Simulation summary

PrGd7Ga8O24 (space group Cm); DFT-r2SCAN; rigidity modulus: 90 GPa; modulus of elasticity in tension: 234 GPa
Ba3Lu2O6 (space group Cmce), neutral Lu vacancy (V_Lu), Lu-rich; DFT-r2SCAN; formation energy: 12.10 eV